{"formula": "one added water molecule (whole or as two hydroxyls) in amorphous Ga2O3", "case": "charge 0, as two hydroxyls, with O bonded to Ga at 1.82 Å, Ga at 2.08 Å, and O bonded to Ga at 1.88 Å, Ga at 1.98 Å", "xc": "DFT (r2SCAN)", "remark": "a learned potential made the glass", "ω_max of the defect (harmonic, host fixed) [cm-1]": 3715, "mean atoms-in-molecules (AIM) charge of that oxygen [e]": -1.28}
{"formula": "oxygen interstitial in melt-quenched amorphous InGaZnO4 (270 K/ps)", "case": "charge -2, as an oxide ion, with O bonded to Ga at 1.85 Å, Ga at 2.00 Å, Ga at 2.07 Å, In at 2.34 Å", "xc": "DFT (r2SCAN)", "remark": "a learned potential made the glass", "ω_max of the defect (harmonic, host fixed) [cm-1]": 646, "Bader charge q_Bader of that O [e]": -1.34}
{"formula": "fluorine substituting for oxygen in amorphous gallium zinc oxide with Ga:Zn = 1:2", "case": "q = +1, fluoride, d(F–Ga) = 1.90 Å, d(F–Zn) = 2.10 Å, 2.27 Å", "xc": "DFT (r2SCAN)", "remark": "a learned potential made the glass", "ω_max of the defect (harmonic, host fixed) [cm-1]": 411, "Bader charge q_Bader of that F [e]": -0.79}
{"formula": "a-InGaZnO (In:Ga:Zn = 1:2:1) with one O atom replaced by F", "case": "+1 charge state, F as fluoride coordinated to Ga (1.89 Å) and Zn (2.03 Å)", "xc": "DFT (r2SCAN)", "remark": "a learned potential made the glass", "ω_max of the defect (harmonic, host fixed) [cm-1]": 468, "Bader charge q_Bader of that F [e]": -0.79}
{"formula": "Cl interstitial in an amorphous In-Ga mixed oxide (In:Ga = 1:2 by moles of metal)", "case": "charge -1, as a chloride ion, with Cl bonded to In at 2.56 Å, In at 2.56 Å, In at 2.73 Å", "xc": "DFT (r2SCAN)", "remark": "a learned potential made the glass", "ω_max of the defect (harmonic, host fixed) [cm-1]": 260, "Bader charge q_Bader of that Cl [e]": -0.66}